Calculated properties

We ran DD-PBE0 on HSE06 geometries on interstitial F next to interstitial H in monoclinic ZrO2 (P21/c) (charge -1, spin 1/2, about C1 symmetry, nucleus: Zr with 7 O at 2.11 to 2.30 Å and 1 H at 2.43 Å, with the most spin) (remark: hardly checked against measurements for such a metal; this charge is never the stable one; the orbital term is left out, and may be large; the isotropic part lacks core polarization) and found that its Zr-91 spin-dipolar hyperfine constant A$_{dip}$ (A∥ = A$_{iso}$ + 2A_dip) is -10.3 MHz. We ran PBEsol on HSE06 geometries on N on O's site in HfZrO4 (Pc) (polar orthorhombic phase, Hf and Zr in alternate (001) planes, charge 0, spin 1/2, on the O site with 2 Hf and 1 Zr at a mean 2.11 Å, about C1 symmetry, nucleus: Zr with 6 O at 2.04 to 2.29 Å and 1 N at 2.20 Å, 2.2 Å from the atom with the most spin) (remark: this charge is never the stable one; the isotropic part lacks core polarization) and found that its Zr-91 spin-dipolar hyperfine constant A$_{dip}$ (A∥ = A$_{iso}$ + 2A_dip) is -0.69 MHz.